Calculated properties

r²SCAN predicts that a film, in (110) orientation, of VPt8 (≈12 Å thick, Pt → Ni substitution at the outermost Pt sites) (remark: doubtful) has a work function of 4.51 eV.
PET-OMAD-S (machine-learned potential) gives the (001) surface of CsTl2NbTe4 (I-42m) (13.5 Å film) a surface energy of 0.09 J/m².
SG4 predicts that ZrSeTe (Cm, #8) has a density of states within about 0.4 eV of the Fermi level of 0.262 states/eV per atom.
r²SCAN gives the neutral As self-interstitial (As_i) in Bi4As3 (R-3m, #166) (Bi-rich environment, 28 atoms per supercell) a formation energy of 0.51 eV.